crystal	symmetry	system	theory	remark	result
bare Pd(111)	-	Hf atom (bonded to 3 N and 5 C) of intact adsorbed HfCp(NMe2)3, coverage 0.95 per nm²	RPBE ΔSCF on r2SCAN+rVV10 geometries	its lab check passed, but had no case like this; its calibration, in a metal, may not carry over; less sure for a transition metal in a compound	Hf 4f7/2 binding energy (referenced to the Fermi level, calibrated to one measured line) 15.88 eV
SiBr2CH3 adsorbed on Si-terminated Mo5Si3(110)	-	-	rev-vdW-DF2	this method missed its lab check	formation energy ΔE_f with respect to gaseous CH₄, SiH₄, HBr and H₂ -2.60 eV
alpha-aluminum(III) oxide	-	Taᵢ, charge -1, spin 1, about C1 symmetry, nucleus: Al with 4 O at 1.81 to 1.91 Å, 2.34 Å from the atom with the most spin	DFT-HSE06	this charge is never the stable one; the ground state is unsure	²⁷Al nuclear quadrupole coupling constant (NQCC) -16.4 MHz; quadrupolar asymmetry parameter η_Q 0.38; N↑ − N↓ in the atom's Voronoi cell 0.049 electrons; PAW-sphere s spin population of the atom -0.006 electrons; local p-channel spin population (PAW-sphere projection) 0.001 electrons; atomic d spin population ρ_d (PAW sphere) 0.009 electrons
RhSi	Pnma	Cd migration by the vacancy mechanism, on Si's site, paired with a vacancy of Si, axes b < a < c	DFT-r2SCAN	this method missed its lab check	Q at fixed vacancy concentration 0.67 eV
the transition state of the gas-phase protolysis WO(OH)2Cl2 + H2O → WO(OH)3Cl + HCl	-	singlet path	ωB97X-D3(BJ)	-	distance between the W and Cl atoms of the bond being broken 2.97 Å; Mayer bond order of the breaking W–Cl bond 0.31; distance between the H and O atoms of the bond being broken 1.39 Å; Mayer bond order of the breaking H–O bond 0.28; r_W–O (forming bond) 2.02 Å; Mayer bond order (MBO) of the W–O bond being formed 0.77
vapor-phase conversion of Ga(CH₃)₃ to Ga(CH₃C(O)O)(CH₃)₂ by protonolysis with CH₃C(O)OH (byproduct CH₄)	-	-	ωB97X-D3(BJ)	-	Ga-O distance (new bond, first product) 2.04 Å; Mayer bond order (MBO) of the newly formed Ga–O bond in the first product 1.01; charge on Ga in the first product from Hirshfeld population analysis 0.53 e; new H–C bond length in the second product 1.10 Å; Mayer bond order of the second product's new hydrogen–carbon bond 1.00
zincblende gallium monoarsenide	-	O_As-Si_Ga associate, charge +1, spin 1/2, about C1 symmetry, nucleus: Ga with 3 As at 2.45 to 2.48 Å, with the most spin	r2SCAN on HSE06 geometries	this charge is never the stable one; the isotropic part lacks core polarization; in a test radical the isotropic part was over 25% off the all-electron value	isotropic hyperfine parameter a(⁶⁹Ga) 1649 MHz; Ga-69 dipolar hyperfine constant A_dip (A∥ = A_iso + 2A_dip) 76.5 MHz
reaction Pt(CH3)3(Cp)* → Pt(CH2)(CH3)2(Cp)* + H* on Pt(111)	-	-	harmonic transition-state theory on RPBE//rev-vdW-DF2	the reactant is unbound in this method, so this means little	lg(k_fwd/s⁻¹) at 200 °C 5.3; lg(k_fwd/s⁻¹) at 300 °C 6.6; lg(k_fwd/s⁻¹) at 400 °C 7.5
Nb_5/TiC(100) (clean surface)	-	most stable structure located, not reacted with the substrate	DFT-PBEsol	the same calculation in r2SCAN+rVV10 missed its lab check; rests on an intact structure that is metastable against reacting with the surface	fragmentation energy, N → 3 + 2 atoms, both fragments adsorbed 1.74 eV
amorphous indium-gallium oxide (1:5 In:Ga)	-	hydroxyl's O at interstitial H (charge +1)	r2SCAN with half a core hole	such values missed their lab check; a learned potential made the glass; some sites include a lasting rearrangement of the glass	9-site average of the K-edge NEXAFS centroid shift for O bonded to 1 In and 1 Ga, with respect to the same atom in the defect-free cell 1.30 eV; 4-site average of the K-edge NEXAFS centroid shift for O bonded to 1 In and 2 Ga, with respect to the same atom in the defect-free cell 1.18 eV
β-Si₃N₄(0001) functionalized with 6.0 NH₂ and 6.0 NH per square nanometer	-	reaction N-H* + Al2Me6 → N-Al2Me5* + CH4 (first ligand exchange), cell area 1.50 nm²	transition-state theory on rev-vdW-DF2//r2SCAN+rVV10	r2SCAN+rVV10 missed its lab check on barriers; a lower path may exist	log_10 k(100 °C) for barrier crossing by the adsorbed reactant (k in s⁻¹) -3.0; log_10 k(200 °C) for barrier crossing by the adsorbed reactant (k in s⁻¹) 0.4; log_10 k(300 °C) for barrier crossing by the adsorbed reactant (k in s⁻¹) 2.6; log_10 k(400 °C) for barrier crossing by the adsorbed reactant (k in s⁻¹) 4.2
HfO₂:(Sr,Nb) in the polar Pca2₁ phase, on 6.25% and 12.5% of cation sites respectively	-	zero pressure, one Hf₂₆Nb₄Sr₂O₆₄ SQS	DFT-HSE06	-	mean static k value at fixed strain 26.1; static dielectric tensor component ε_11 at fixed strain, with 1 along the long axis a 21.1; static dielectric constant along b at fixed strain 30.0; static k value along the polar c axis at fixed strain 27.2
Ga segregated at the Σ5 (210)[001] symmetric tilt grain boundary in bcc Mo	-	area per solute atom of 0.89 nm²	DFT-PBEsol	the same calculation in r2SCAN missed its lab check	min E_seg vs. substitutional solute in bulk Mo (E_seg < 0: segregation favored) -0.60 eV
amorphous indium-gallium oxide (1:1 In:Ga)	-	O atom (bonded to 1 In and 2 Ga; 2.04 Å from the defect) at an O vacancy (charge +2; the missing O was bonded to 2 In and 1 Ga; nearest metals In at 2.1 Å, In at 2.7 Å, Ga at 3.0 Å, Ga at 3.0 Å and Ga at 3.2 Å)	HSE06 on r2SCAN geometries	such values missed their lab check; a learned potential made the glass; includes a lasting rearrangement of the glass	¹⁷O quadrupolar coupling constant C_Q -5.41 MHz
elemental rhodium	No. 225	Y_Rh	RPBE on r2SCAN geometries	not checked against measurements	solution energy of Y relative to bulk Y -0.91 eV
RuCp2 adsorbed on bare Nb(110)	-	coverage 0.81 per nm², intact	vdW-DF2	the same calculation in r2SCAN+rVV10 missed its lab check; partly dissociated, with a bond stretched by over 18%	adsorption energy, defined as E(adsorbate/surface) − E(surface) − E(free adsorbate) -1.80 eV
baddeleyite-type hafnium(IV) oxide	-	S_O-Cuᵢ associate, ground-state configuration in each charge state	DFT-HSE06	the supercell may bias an open shell's anisotropy; not checked against measurements	biaxial strain coefficient of the formation energy ((001) plane, tensile strain positive) in charge state +2, Fermi energy at the valence-band maximum -337 meV/%; first derivative of the defect formation energy with respect to tensile strain, [100] uniaxial stress, q = +2, Fermi level pinned at the top of the valence band -46 meV/%
amorphous indium-gallium oxide (3:1 In:Ga)	-	Ga atom (bonded to 4 O; 3.52 Å from the defect) at an O vacancy holding two H (charge +2; as one H on metal and a hydroxyl; the missing O was bonded to 2 In and 2 Ga; nearest metals Ga at 1.8 Å, In at 2.4 Å, Ga at 2.4 Å, In at 2.4 Å and Ga at 3.4 Å)	HSE06 on r2SCAN geometries	such values missed their lab check; a learned potential made the glass	⁷¹Ga quadrupole coupling constant (C_Q) 22.6 MHz
w-aluminium nitride	-	S_N-Zn_Al associate, charge +1, spin 1/2, about Cs symmetry, nucleus: N with 3 Al at 1.85 to 1.89 Å and 1 Zn at 1.91 Å, 3.36 Å from the atom with the most spin, mean of 2 alike	DFT-HSE06	-	smallest-magnitude principal value of the ¹⁴N hyperfine tensor -1.69 MHz; ¹⁴N principal hyperfine coupling constant (middle by magnitude) -1.74 MHz; largest-magnitude principal value of the ¹⁴N hyperfine tensor 6.73 MHz; core-polarization correction to the ¹⁴N Fermi-contact hyperfine coupling -2.71 MHz
the reaction Ir(cyclo[CCH2CH2CHCHCH2CH2CH])(Cp)* → Ir(Cp)* + cyclo[CCH2CH2CHCHCH2CH2CH]* on Ir(100)	-	-	harmonic transition-state theory on optB88-vdW//rev-vdW-DF2	the same calculation in rev-vdW-DF2 missed its lab check on barriers; the saddle is mainly another motion than the bond's breaking; further bonds break past the saddle	lg(k_rev/s⁻¹) at 300 °C, site-normalised, unit coverages 2.0
AlAs (space group F-43m) doped with Sn to 1.4×10²¹ cm⁻³ (6.25% substitution of Al)	-	neutral dopants on a regular lattice, r2SCAN cell of the dopant-free crystal, SOC off	DFT-r2SCAN	not checked against measurements	VBM shift upon doping, with host-core alignment -0.059 eV; band-unfolding weight of the VBM state 98 %; Sn character of the VBM 2.0 %; doping-induced conduction band edge shift (aligned at the host cores) -0.081 eV; retained spectral weight at the conduction band minimum (CBM) 98 %; fraction of the conduction band edge state on tin 8.6 %
α-gallium mononitride	-	Be_Ga-v_Ga associate, N↑ − N↓ equivalent to 3 μB at q = -1 and 2 μB at q = -2, higher-lying local minimum at q = -2	HISS + one-dimensional multiphonon theory with HSE06 coupling	the spin is unsure; from an extrapolated curve; other routes probably dominate; such values missed their lab check badly, and real capture can be far faster	hole capture cross-section σ_p at 300 K via direct multiphonon emission, defect charge q = -2 before capture 4.7e-21 cm²
surface F-transfer reaction Al(CH₃CH(CH₂)CH₃)2* + ZrF₄* → Al(CH₃CH(CH₂)CH₃)2F* + ZrF₃* on ZrAl₃(110) (D023 structure, Al-terminated)	-	-	rev-vdW-DF2	this method missed its lab check; the saddle has no imaginary mode on a rigid slab	E_TS − E_IS, with the reactants adsorbed separately as the initial state 0.96 eV
gas-phase dissociative electron attachment e⁻ + CoCp(CO)(py) → CoCp(py)⁻ + CO	-	py: pyridine	B2GP-PLYP-D3(BJ)//ωB97X-D3(BJ)	not checked against measurements; a ground state's spin is unsure; spin-contaminated	0 K thermochemical limit for the reaction -0.07 eV
zincblende gallium monophosphide	No. 216	Mg_Ga-Zn_Ga associate, charge -1, spin 1/2, about Cs symmetry, nucleus: Ga with 4 P at 2.32 to 2.37 Å, 2.32 Å from the atom with the most spin, mean of 2 alike	DD-PBE0 on HSE06 geometries	probably depends on the cell's size; the isotropic part lacks core polarization	isotropic hyperfine parameter a(⁶⁹Ga) -34.5 MHz; Ga-69 dipolar hyperfine constant A_dip (A∥ = A_iso + 2A_dip) -0.94 MHz
hafnium zirconate	No. 7	Si_Hf-v_O associate, polar orthorhombic phase, Hf and Zr in alternate (001) planes, charge +1, spin 1/2, on the O site with 2 Hf and 2 Zr at a mean 2.19 Å, about C1 symmetry, nucleus: Hf with 6 O at 2.02 to 2.28 Å, with the most spin	DFT-HSE06	this charge is never the stable one	N↑ − N↓ in the atom's Voronoi cell 0.272 electrons; PAW-sphere s spin population of the atom 0.004 electrons; local p-channel spin population (PAW-sphere projection) 0.007 electrons; atomic d spin population ρ_d (PAW sphere) 0.142 electrons
tungsten mononitride	No. 221	V_N–Cl complex, Cl coordinated by 4 W and 8 N, vacancy formation energy included, Cl from HCl releasing H₂, removed N referenced to elemental N	PBEsol on rescaled r2SCAN geometries	not checked against measurements	heat of solution without zero-point correction 3.88 eV; dissolution energy with r2SCAN zero-point correction 3.90 eV
gaseous Zn(NEt2)	-	name: (diethylamido)zinc	binary-encounter-Bethe (BEB) theory on G0W0 levels//ωB97X-D3(BJ)	not checked against measurements	Maxwellian electron-impact ionization rate coefficient at T_e = 2 eV 9.2e-16 m³/s; Maxwellian electron-impact ionization rate coefficient at T_e = 3 eV 5.3e-15 m³/s; Maxwellian electron-impact ionization rate coefficient at T_e = 5 eV 2.8e-14 m³/s; Maxwellian electron-impact ionization rate coefficient at T_e = 10 eV 1.3e-13 m³/s
amorphous In-Ga-Zn-O (In:Ga:Zn = 3:1:1)	-	Zn atom (bonded to 4 O; 2.89 Å from the defect) at an O vacancy (charge 0; the missing O was bonded to 3 In and 1 Zn; nearest metals In at 2.0 Å, In at 2.1 Å, Zn at 2.5 Å, In at 2.7 Å and Zn at 2.9 Å)	DFT-r2SCAN	such values missed their lab check; a learned potential made the glass; it may ionize in a larger cell; the sign means little, as η is near 1	⁶⁷Zn quadrupolar coupling constant C_Q 20.6 MHz; η_Q 0.93
SiH₂CH₃ on Si-terminated tetragonal WSi₂(112) in the presence of preadsorbed oxygen (12.9 × 10¹⁴ atoms/cm²)	-	supercell area of 1.24 nm²	RPBE//rev-vdW-DF2	the same calculation in rev-vdW-DF2 missed its lab check on clean surfaces; the surface itself rearranges; may include a further rebuilding of the surface	reaction energy to form it from the gases CH₄, SiH₄ and H₂ 0.75 eV
α-cristobalite SiO2(101) with 4.9 single silanols per nm²	-	band of the Si-O stretch of OH bonded to Hf and Si (mixed with the Hf-O stretch of O bonded to Hf and La; one mode per cell) at the reacting site after the step La-O-H* + HfCl4 → La-O-HfCl3* + HCl (earlier: LaCp3 binds at O-H and loses Cp as CpH, then H2O replaces the grafted group's Cp with OH, releasing CpH (twice)), 1.6 nm² cell	rev-vdW-DF2	such values missed their lab check in r2SCAN+rVV10; the product may have lower forms	harmonic normal-mode frequency 805 cm⁻¹
Cl at the interface of a Σ7 (0001) twist bicrystal of hcp Ru	-	taking the place of ruthenium atoms, 0.75 solute atoms per square nanometre	PBEsol + Landauer transport	the same calculation in r2SCAN missed its lab check on pure metals' clean boundaries; may not be converged	increase in resistance-area product over the clean boundary -0.022 fΩ m²; AR 0.603 fΩ m²; ⟨R⟩, average electron reflection probability 50.3 %; Landauer conductance divided by cross-sectional area 0.8336 ×10¹⁵ S/m²